Computed values

a-SiO2, surface OH number density = 4.1 per nm², etch step (*O)3SiF + HF(g) + H2O(g) → (*O)2SiF2 + *OH + H2O(g) (HF breaking the Si-O back bond, with H2O as the proton's relay), at a site where one Si atom starts bonded to F at 1.59, O at 1.60, O at 1.62, O at 1.63 Å, 1.45 nm² cell by RPBE//r2SCAN+rVV10 (remark: not checked against measurements; one patch of a glass that a learned potential made; one site of one small amorphous model; the reference surface relaxed to a lower form; the surface is metastable, as it has a lower form) → total adsorption energy of both molecules before reaction, negative if bound -0.75 eV, energy change of reaction, separated reactants to products after desorption -0.64 eV, energy of the separated products relative to the separated reactants, at the most favourable site found -1.30 eV, reaction energy to the adsorbed products, referenced to the separated reactants, excluding desorption -0.87 eV